First-principles data

reconstructed m-HfO₂(001) (initially bare) with 2.8 per nm² of O→2 Br substitutions, recoil ejection of Br from the surface, kick along the outward normal to the Br atom, which has 1 Br-Hf bond to the surface and is outermost, 1.06 nm² cell at 0 K, one trajectory after a recoil of 5.589 eV
functional: r2SCAN molecular dynamics
remark: the fragment may still share charge with the slab where its flight was stopped
bromine height increase Δh at 15.37 fs: 0.55 Å
bromine height increase Δh at 32.37 fs: 1.08 Å
bromine height increase Δh at 50.37 fs: 1.57 Å
bromine height increase Δh at 71.37 fs: 2.06 Å
bromine height increase Δh at 95.37 fs: 2.54 Å
bromine height increase Δh at 122.37 fs: 3.00 Å